Compound & Space group & System & Functional & Remark & Surface energy per unit area [J/m²] \\
\hline
Bi5Mn7O18 & P-1 & (1-10) surface & r2SCAN & perhaps lowered by a distortion & 0.42 \\
AcAgOSe & P4/nmm & (101) surface & r2SCAN & - & 0.79 \\
ZrTiVCrGe2 & P21/m & (11-2) surface & r2SCAN & - & 1.88 \\
V12Cu3Ga4AlN4 & R3 & (2-1-13) surface & r2SCAN & - & 2.66 \\
Zr$_6$N$_7$ & Cmcm & (013) slab & r2SCAN & - & 1.77 \\
CuAl2-type Fe$_2$B & - & (111) slab & r2SCAN & - & 2.84 \\
KNO & Imm2 & (110) slab & r2SCAN+rVV10 & perhaps lowered by a distortion & 0.16 \\
TiP$_2$S$_6$ & Fdd2 & (111) slab & r2SCAN & - & 0.17 \\
Rh$_3$Co$_2$ & P$\bar{3}$m1 & (01$\bar{1}$2) slab & r2SCAN & - & 2.10 \\
BeH$_5$B & I2$_1$2$_1$2$_1$ & (010) slab & r2SCAN & - & 0.22 \\
BaSi(PO4)2 & C2/m & (11-2) surface & r2SCAN & - & 0.68 \\
Al$_2$CuPN$_4$ & I$\bar{4}$2m & (101) slab & r2SCAN & - & 2.29 \\
Bi$_9$Co$_2$La$_9$ & I4/mmm & (001) slab & PBEsol & - & 0.56 \\
As$_2$O$_3$F$_4$ & C2/c & (11$\bar{1}$) slab & r2SCAN & - & 0.02 \\
BiPbTe$_3$ & R$\bar{3}$ & (10$\bar{1}$1) slab & r2SCAN+rVV10 & perhaps lowered by a distortion & 0.23 \\
Mg$_2$SbI & I$\bar{4}$2d & (101) slab & r2SCAN+rVV10 & - & 0.38 \\